Computed values

Compound  Symmetry  Functional  Calculated E_g^dir [eV]
Rb2CaCdAs2  P-4m2  r²SCANh  1.480